Simulation summary

According to DD-r2SCANH with spin-orbit coupling, cubic LaAlO3 has a DD-r2SCANH minimum direct gap minus fundamental gap of 0.12 eV.